KLuO2 in P63/mmc | r²SCAN+D3(BJ)-ATM (remark: doubtful) | mean electron mass 0.42 electron masses
MoV2Te6 in C2/m, -2.25% strain along [010], no Poisson relaxation | rVV10 | density of states within about 0.2 eV of the Fermi level 0.498 states/eV per atom | energy relative to the unstrained cell 4.611 meV/atom | uniaxial stress, positive in tension -2.420 GPa
GaAl2CuLa in I4mm, biaxial ε_∥ = +1.5%, (001) plane | PBEsol+D3(BJ) | volume 18.6 Å³ per atom
lanthanum aluminate (LaAlO3) in Imma | hybrid DFT (HSE06) | calculated smallest direct gap 5.312 eV [lab value: LaAlO3 (perovskite, R-3c): band gap = 5.6 eV]
OsLaGe3 in I4mm | rev-vdW-DF2 | density of states within about 0.2 eV of the Fermi level 0.372 states/eV per atom
CuSnO3 in Pmma | MS0 | largest spin moment on one atom 0.730 μB
MgCdSSe in P3m1 | DFT-PBEsol | lowest optical phonon at the zone centre (negative if imaginary) 25.12 cm⁻¹
Ti6HfNb2In3 in Cmmm | DFT-PBEsol | energy of formation -0.15 eV per atom
Ca3Al2As4 in C2/c, +1.2% biaxial strain in the (010) plane | hybrid DFT (HSE06) | longest distance from Ca to its first shell of neighbours 3.784 Å | strain normal to the (010) plane -0.550 %
Gd5ScTeO12 in P1 | DFT-PBEsol | density 7.428 g/cm³ | mean distance to the nearest neighbour 2.078 Å | lattice constant a 6.369 Å | lattice constant b 6.481 Å | lattice constant c 6.485 Å | mean distance from Gd to its 7 nearest neighbours 2.359 Å
SnLi2Rb2O4 in C2/m | DD-r²SCANH | calculated band gap 5.91 eV
calcium fluoroberyllate (CaBeF4) in I41/a, [110], [001] shear strain component = +1.8% | DFT-PBEsol | energy relative to the unstrained cell 0.477 meV/atom | shear stress 0.788 GPa
CdZn2Se2Te in Cmc21 | DFT (LDA) | energy of formation -0.55 eV per atom
Ni2LaCaSi4 in Amm2, biaxial ε_∥ = +1%, (100) plane | DFT (r2SCAN) (remark: without LO-TO splitting) | top optical phonon 384 cm⁻¹
AuCuBa4 in P2/m | DFT-PBEsol | volume 38.2 Å³ per atom
Sn2Pb3Se2Te3 in R3m, -0.8% uniaxial strain along [1-100] | hybrid DFT (HSE06) | calculated smallest direct gap 0.586 eV